| compound | space group | system | method | remark | result |
|---|---|---|---|---|---|
| amorphous GeS2 | - | reaction S-S + HCl → S-Cl + H-S of one molecule with one S-S bond, at one 2.06 Å bond picked as typical, with the attacked S bonded to 1 S and 1 Ge, and the leaving S to 1 S and 1 Ge at an angle of 100° to the bond | r2SCAN+rVV10 | a learned potential made the glass; the molecule splits at another bond first | reaction-energy zero-point correction ΔZPE (free gas and pristine glass as reference) 0.07 eV |
| Hg-doped GaAs (F-43m, 6.9×10²⁰ cm⁻³, 3.12% of Ga sites substituted) | - | periodic array of neutral dopants, at the undoped r2SCAN lattice, no spin-orbit coupling | LAK on r2SCAN geometries | not checked against measurements | energy of the lowest VBM-derived level in the doped crystal relative to the undoped VBM -0.601 eV; spectral weight w of the lowest-lying state split from the VB edge 12 %; valence band edge shift due to doping (second split component from the bottom) 0.172 eV; VBM spectral weight (second split component from the bottom) 86 % |
| gaseous BBr3(OMe2) | - | name: tribromo(dimethyl ether)boron | G0W0@ωB97X-D3(BJ)//ωB97X-D3(BJ) | - | binding energy of occupied level 7, counted from the highest, with levels of like energy grouped 13.7 eV; binding energy of occupied level 8, counted from the highest, with levels of like energy grouped 14.7 eV; binding energy of occupied level 9, counted from the highest, with levels of like energy grouped 15.2 eV; binding energy of occupied level 10, counted from the highest, with levels of like energy grouped 16.0 eV; binding energy of occupied level 11, counted from the highest, with levels of like energy grouped 18.1 eV; binding energy of occupied level 12, counted from the highest, with levels of like energy grouped 18.2 eV |
| amorphous oxide of Ga and Zn in the atomic ratio 2:1 | - | Ga atom (bonded to 4 O; 3.20 Å from the defect) at an O vacancy with two H 3.4 and 5.8 Å away (charge +2; as one H on metal and a hydroxyl; the missing O was bonded to 2 Ga and 1 Zn; the metals nearest to the vacant site are Ga at 1.7 Å, Ga at 2.0 Å, Zn at 2.2 Å, Ga at 3.3 Å and Zn at 3.4 Å) | DFT (r2SCAN) | not checked against measurements; a learned potential made the glass; includes a lasting rearrangement of the glass; without the cell's charged background, about 0.2 eV higher per unit of positive charge; with the core hole its sign may differ | initial-state chemical shift of the Ga 1s binding energy from its mean in the defect-free film -0.10 eV; initial-state chemical shift of the Ga 1s XPS binding energy from the same atom's defect-free value 0.32 eV |
| amorphous oxide of In and Zn in the atomic ratio 2:1 | - | O atom (of a hydroxyl; neighbours In at 2.21 Å (which has 5 O), In at 2.25 Å (6 O), In at 2.45 Å (6 O); H at 0.975 Å; 0.98 Å from the defect) at interstitial H (charge +1; as a hydroxyl; nearest metals In at 2.6 Å, In at 2.6 Å, In at 2.6 Å, In at 2.7 Å and Zn at 2.8 Å) | r2SCAN with half a core hole | such values missed their lab check; a learned potential made the glass; includes a lasting rearrangement of the glass | defect-induced shift of the same atom's O K-edge onset 2.04 eV; shift of the intensity-weighted mean energy of the O K-edge absorption vs. the same atom with the defect absent 1.27 eV |
| bixbyite In₂O₃ | Ia3̄, no. 206 | silicon substitutional on indium neighboring a germanium substitutional on indium, charge +2, C1 symmetry, local vibrational mode: the highest of 5 found about its light atoms, mainly a stretch of O-Si | DFT (r2SCAN) | - | mode kinetic energy fraction on O at 1.67 Å from the defect's Si 0.67; fraction of the mode's kinetic energy localized on the defect's Si atom 0.25; mode kinetic energy fraction on O at 1.69 Å from the defect's Si 0.04; angle of the mode eigenvector to a ⟨111⟩ axis at the defect's silicon atom 20 degrees |
| wurtzite AlN | - | antimony substitutional on nitrogen, charge +2, spin 1, about Cs symmetry, nucleus: Al with 3 N at 1.85 to 1.86 Å and 1 Sb at 2.44 Å, 2.44 Å from the atom with the most spin | PBEsol on HSE06 geometries | the isotropic part lacks core polarization | isotropic hyperfine parameter a for ²⁷Al -4.39 MHz; axial part b of the aluminum-27 hyperfine interaction (A∥ = A_iso + 2b) 1.78 MHz |
| H⁺ release from aqueous [Cr(C₄H₄O₆)(H₂O)₄]⁺ with elimination of H₂O to form dissolved [Cr(C₄H₃O₆)(H₂O)₃] | - | ligand, in any protonation state: L-tartrate | PBE0-D3(BJ)/SMD//B3LYP-D4 with no outer waters and a literature proton hydration energy | the same calculation in ωB97M-V/SMD missed its lab check; the method's mean absolute error on like measurements is 4.1 log units | acidity constant pK_a at 25 °C -0.9 |
| 3C-SiC | F-43m | Ni on Si's site, 3C polytype, charge +1, spin 1/2, about C3v symmetry, nucleus: Ni with 4 C at 1.92 to 1.93 Å, part of the defect and with the most spin | r2SCAN on HSE06 geometries | transition-metal guests' couplings missed their lab check; much of the isotropic part may be the PAW potential's error; the orbital term is left out, and may be large | isotropic component of the nickel-61 hyperfine tensor 27.2 MHz |
| bare monoclinic HfO2(001) | - | Co atom (bonded to 7 C, and to 2 Hf of the surface) of intact adsorbed CoCp(CO)2, coverage 0.95 per nm² | r2SCAN ΔSCF on r2SCAN+rVV10 geometries | its lab check passed, but had no case like this; the surface is metastable, as it has a lower form; its calibration, in a metal, may not carry over; a bond of the surface opens; less sure for a transition metal in a compound | Co 2p3/2 core-level binding energy (CLBE, from the surface's pre-adsorption vacuum level, aligned to one measured peak) 785.17 eV |
| Ta₂AlC | P6₃/mmc, no. 194 | vacancy-mediated migration of tin, on Al's site, paired with a vacancy of Al | DFT (r2SCAN) | this method missed its lab check; diffusion in real samples may be far faster | activation energy of diffusion with equilibrium vacancies, referenced to bulk Al 3.27 eV |
| amorphous InGaZnO_x (In/Ga/Zn molar ratio 2/1/1) | - | O atom (bonded to 2 In and 1 Ga; 3.22 Å from the defect) at an O vacancy with one H 2.9 Å away (charge -1; as H on metal; the missing O was bonded to 2 In, 1 Ga and 1 Zn; the metals nearest to the vacant site are Ga at 1.6 Å, In at 1.9 Å, Zn at 2.3 Å, In at 2.3 Å and Zn at 3.0 Å) | LAK on r2SCAN geometries | such values missed their lab check; a learned potential made the glass; it may ionize in a larger cell; metals trap two of the electrons, and in HSE06 such forms are almost never as stable as charge +1 | NQCC C_Q for ¹⁷O 4.59 MHz |